Computed values

LuIn3 in Pm-3m by PET-OMAD-S (machine-learned potential) -> shear modulus (Hill average) 19.61 GPa, Young's modulus (Hill average) 53.28 GPa, elastic constant C11 80.59 GPa, elastic constant C12 53.88 GPa, elastic constant C44 25.37 GPa, Poisson's ratio (Hill average) 0.358
orthorhombic HfW$_{3}$Si$_{8}$ in Cmmm by PET-OMAD-S (machine-learned potential) -> shear modulus (Hill average) 139.8 GPa, Young's modulus (Hill average) 337.4 GPa
hexagonal Ge$_{3}$As$_{4}$ in P6$_{3}$/m by PET-OMAD-S (machine-learned potential) -> shear modulus (Hill average) 16.53 GPa, Young's modulus (Hill average) 43.19 GPa, elastic constant C11 53.91 GPa, elastic constant C12 26.84 GPa, elastic constant C13 27.17 GPa, elastic constant C33 66.58 GPa
rhombohedral Zn$_{2}$PbGeO$_{6}$ in R3 by SevenNet-l3i5 (machine-learned potential) -> shear modulus (Hill average) 59.91 GPa, Young's modulus (Hill average) 159.8 GPa, elastic constant C11 269.6 GPa, elastic constant C12 139.0 GPa, elastic constant C13 103.2 GPa, elastic constant C33 223.7 GPa